Simulation summary

Crystal & Symmetry & Case & Theory & Remark & Result \\
\hline
monoclinic Pt2HfSe3Te3 & Cm, no. 8 & - & rVV10 & - & DOS within ~0.2 eV of E_F 0.276 states/eV per atom \\
monoclinic AuPd3Te8 & C2/m, no. 12 & - & mBEEF & - & DOS within ~0.4 eV of E_F 0.496 states/eV per atom \\
orthorhombic Al3Ti4 & Cmmm, no. 65 & neutral Ti vacancy (15-fold site), Al-rich limit, 28-atom supercell & hybrid DFT (HSE06) & doubtful: it includes the strain energy of another functional's geometry & formation energy E_f 3.20 eV \\
Sc2Te3 & Fddd & (100) surface, 4.1 Å film & HSEsol & - & computed smallest direct gap 1.559 eV \\
CaPtH4 & - & (001) film, about 10 Å thick (on the ordered crystal's own axes), with F for the outermost H & hybrid DFT (HSE06) & - & ionisation energy 5.40 eV \\
trigonal SnPtCa & P31m, no. 157 & - & DFT (PBEsol) & - & DOS within ~0.4 eV of E_F 0.478 states/eV per atom \\
cubic BiScBa2O6 & Fm-3m, no. 225 & Hf at the Bi position, on 1 of 4 sublattice sites & MS1 & doubtful: it includes the strain energy of another functional's geometry & substitution energy -6.83 eV \\
orthorhombic CoTiSr3BaO8 & Amm2, no. 38 & - & PBEsol+DMFT & - & largest long-lived d-shell local moment in the paramagnetic state 0.995 μB; largest equal-time local magnetic moment of any d shell 1.540 μB \\